compound & system & method & remark & result \\
\hline
a-SiO₂ with 4.1 OH/nm² & etch step (*O)3Si(OH) + HCl(g) + H2O(g) → (*O)3SiCl + H2O(g) + H2O(g) (HCl replacing OH, with H2O as the proton's relay), initial first coordination shell of one Si: four O neighbors at 1.59, 1.61, 1.64, 1.65 Å, in-plane cell area 1.45 nm² & rev-vdW-DF2//r2SCAN+rVV10 & r2SCAN+rVV10 missed its lab check on barriers; a higher saddle may lie on the way; one patch of a glass that a learned potential made; one site of one small amorphous model; the saddle covers only a later part of the step; the saddle covers only part of the step; the surface is metastable, as it has a lower form & backward barrier from the adsorbed product state 0.15 eV \\
indium(III) arsenide & Zr dopant on an In site & DD-RSH-CAM + a hydrogenic model with r2SCAN's band mass & spin-orbit coupling matters here, and is left out; less sure for a partly filled d or f shell; this method missed its lab check & (0/+) CTL above the VBM 0.53 eV; donor ionization energy (0/+) 0.00 eV \\
missing O atom near the interface of an Al₂O₃ film on Si(001) & 0.2 Å into the amorphous Al2O3 from interface 1, the upper (001) face of Si against Al2O3, at a site bonded to 1 Al + 2 Si, Fermi level at the VBM of Si, against O2 molecules & hybrid DFT (HSE06) & one site in one model; not checked against measurements & E^f (q = 0) 4.40 eV \\
gaseous V(NMe2) & name: (dimethylamido)vanadium & CCSD(T)//ωB97X-D3(BJ) & not checked against measurements & first vertical ionization energy 6.27 eV; adiabatic ionisation energy 6.12 eV; EA (vertical) 0.69 eV; adiabatic EA 0.74 eV; anion VDE 0.76 eV \\
La-doped monoclinic Hf₀.₅Zr₀.₅O₂ (P21/c) with La on 6.25% of cation sites and charge-compensating vacancies on 1.56% of O sites & +2% biaxial strain relative to the polar phase's (111) plane, lowest-energy orientation for this phase, one Hf₁₅Zr₁₅La₂O₆₃ SQS cell & r2SCAN+rVV10 & not checked against measurements & relative energy with respect to the ferroelectric Pca2_1 film -2.5 meV per formula unit \\
bare TiN(100) & butanal adsorbed, 1.16 nm² cell & transition-state theory on optB88-vdW//r2SCAN+rVV10 & not checked against measurements & Arrhenius parameter Ea of molecular desorption at 250 °C 1.33 eV; log10 of the rate coefficient for molecular desorption in s⁻¹ at 150 °C 2.8; log10 of the rate coefficient for molecular desorption in s⁻¹ at 250 °C 5.8; log10 of the rate coefficient for molecular desorption in s⁻¹ at 350 °C 7.9; log10 of the rate coefficient for molecular desorption in s⁻¹ at 450 °C 9.3 \\
low-density non-crystalline InGaZnO₄ (mass density 4.75 g/cm³) & In atom (bonded to 5 O; 2.65 Å from the defect) at interstitial H (charge -1; as a hydroxyl; nearest metals Ga at 2.4 Å, Zn at 2.6 Å, In at 2.6 Å, Ga at 3.0 Å and Ga at 3.1 Å) & LAK on r2SCAN geometries & such values missed their lab check, which had only other elements; a learned potential made the glass; metals trap two of the electrons, and in HSE06 such forms are almost never as stable as charge +1; includes a lasting rearrangement of the glass & QCC C_Q for In-115 216 MHz \\
a-In-Ga-O (In:Ga = 1:2) containing an H_i defect & model 3 (180 atoms/cell) & HSE06 (relaxed in HSE06) + transition-state theory with r2SCAN prefactors & a learned potential made the glass; the activation energy is too high, to judge by measurements & log₁₀(D / cm² s⁻¹) in charge state +1 at 100 °C -16.8; log₁₀(D / cm² s⁻¹) in charge state +1 at 200 °C -13.5; log₁₀(D / cm² s⁻¹) in charge state +1 at 300 °C -11.3; log₁₀(D / cm² s⁻¹) in charge state +1 at 400 °C -9.8 \\